Simulation summary

At the r2SCAN+rVV10 level, tetragonal MgO2Sn (P4mm) (remark: doubtful: it includes the strain energy of another functional's geometry) shows a ΔEf of -1.99 eV atom⁻¹.